First-principles data

compound  symmetry  system  method  remark  surface formation energy [J m-2]
PdZn5  #189  (21-30) slab  r2SCAN  -  1.00
KCdGaAs2  #62  (010) slab  r²SCAN+rVV10  -  0.51
K3Bi2V3O12  #15  (310) slab  r2SCAN  -  0.50
SbTeI  #12  (10-1) slab  r²SCAN+D4  -  0.18
CaPb4Te5  #87  (310) slab  r²SCAN+rVV10  -  0.35
Ca3ZnO  #221  (210) slab  r2SCAN  -  0.84
CaZrSiF2  #156  (01-12) slab  r2SCAN  may be polar  0.74
Cu4Si  P213  (221) surface  r2SCAN  -  1.49